{"compound": "Au₈Co", "space_group": "I4/mmm", "system": "(100) surface, 4.3 Å film", "method": "r²SCAN", "remark": "not the ground state", "electron work function [eV]": 5.2}
{"compound": "Al₂SSeTe", "space_group": "Cc", "method": "r²SCAN", "median ħω of optical transitions [eV]": 6.061}